r2SCAN gives tetragonal tungsten disilicide (space group I4/mmm, no. 139) (DFT-r2SCAN optimised crystal structure) a mean Fermi velocity of 7.81 ×10⁵ m/s.